DFT results

the reaction Al(C2H5)2(acac)* → Al(C2H5)2* + acac* on Al/Co-terminated CoAl(110), acac: acetylacetonate; rev-vdW-DF2 (remark: this method puts whole depositions too far uphill; the program warned about an electronic state); reaction energy with each species adsorbed separately 0.33 eV
hydroxyl-covered hexagonal La2O3(0001) bearing 10.0 OH groups per square nanometer, N atom (in C6H16HfN2; bonded to 2 C and Hf; one of 2 alike) of the adsorbed product of the step O-H* + O-Hf(NEtMe)3* → (O)2Hf(NEtMe)2* + HNEtMe (earlier: Hf(NEtMe)4 binds at O-H and loses NEtMe as HNEtMe), adsorbate coverage of 0.83 per nm²; r2SCAN on r2SCAN+rVV10 geometries (remark: one of several forms of this termination; the surface is metastable, as it has a lower form; the product may have lower forms; a little less sure, as it converged slowly); Bader charge of N with the core hole (hole charge included) -1.20 e; Bader electrons gained by the adsorbate upon core-hole creation (overestimates the charge transfer) 0.20
pristine (0001) facet of Co, ordered monolayer of the carboxylic acid C9H18O2 (R-COOH → RCOO* + ½ H2, R = octyl), 1-molecule cell, 3.81 molecules/nm²; r2SCAN+rVV10 on rev-vdW-DF2 geometries (remark: not checked against measurements; uncertain by about 0.2 μB); adsorption-induced change in the spin magnetic moment of the ferromagnetic slab 0.4 μB per molecule
the gas-phase reaction GaEt3(NHMe2) → GaEt3 + HNMe2; CCSD(T)//PBE0-D3(BJ); BDE at 298 K 91.4 kJ/mol
Ga-Zn-O in the amorphous phase (Ga:Zn at. ratio 5:1), O atom (bonded to 3 Ga; 3.26 Å from the defect) at interstitial H (charge -1; as a hydroxyl; nearest metals Ga at 2.5 Å, Ga at 2.6 Å, Ga at 2.6 Å, Ga at 2.7 Å and Ga at 2.8 Å); r2SCAN meta-GGA (remark: not checked against measurements; a learned potential made the glass; metals trap two of the electrons, and in HSE06 such forms are almost never as stable as charge +1; without the cell's charged background, about 0.2 eV higher per unit of positive charge; with the core hole its sign may differ); O 1s binding energy shift without final-state effects, relative to the O average in the defect-free film -0.02 eV; O 1s BE shift (initial state only, same atom, defective minus pristine) -0.12 eV
diamond cubic Si (Fd-3m), Zn on Si's site next to interstitial Fe, charge -1, spin 3/2, about C3v symmetry, nucleus: Si with 3 Si at 2.34 to 2.37 Å, 1 Zn at 2.42 Å and 1 Fe at 2.65 Å, 2.65 Å from the atom with the most spin, mean of 3 alike; HSE06 hybrid DFT; local spin population from Voronoi analysis 0.017 electrons; s-orbital spin population in the atom's PAW sphere 0.004 electrons; spin-up minus spin-down p occupation in the atom's PAW sphere 0.005 electrons; N_d↑ − N_d↓ in the atom's PAW sphere 0.001 electrons
amorphous InGaZnO4 with a low mass density of 5.53 g cm⁻³, O atom (bonded to 3 In and 1 Zn; 3.32 Å from the defect) at interstitial H (charge -1; as H on metal; nearest metals In at 1.7 Å, Zn at 2.7 Å, In at 2.7 Å, Zn at 3.9 Å and Ga at 3.9 Å); r2SCAN meta-GGA (remark: not checked against measurements; a learned potential made the glass; usually not the lowest form at this charge; includes a lasting rearrangement of the glass; without the cell's charged background, about 0.2 eV higher per unit of positive charge; with the core hole its sign may differ); O 1s binding energy shift without final-state effects, relative to the O average in the defect-free film 0.21 eV; O 1s BE shift (initial state only, same atom, defective minus pristine) -0.21 eV
In-Zn-O in the amorphous phase (In:Zn at. ratio 1:3), O atom (bonded to 4 Zn; 2.13 Å from the defect) at an O vacancy (charge 0; the missing O was bonded to 1 In and 3 Zn; nearest metals Zn at 1.7 Å, In at 1.9 Å, Zn at 1.9 Å, Zn at 2.2 Å and Zn at 3.0 Å); HSE06 on r2SCAN geometries (remark: such values missed their lab check; a learned potential made the glass; it may ionize in a larger cell); ¹⁷O quadrupole coupling constant (C_Q) 3.19 MHz